Calculated properties

| crystal | space group | system | theory | deformation potential Ξ of the conduction band [eV] |
|---|---|---|---|---|
| monoclinic lanthanum(III) molybdate | C2/c | - | strained cells' levels (r²SCAN, without spin-orbit coupling) | 0.9 |
| monoclinic Cu₂Ga₂Se₃S | C2 | - | strained cells' levels (r²SCAN, without spin-orbit coupling) | 6.9 |
| OsSbTe | P21/c | temperature: 300, bands: hse06, carriers: electrons, doping: 19 | strained cells' levels (r²SCAN, without spin-orbit coupling) | 3.1 |
| rhombohedral Y₃GaS₆ | R3 | - | strained cells' levels (r²SCAN, without spin-orbit coupling) | 0.7 |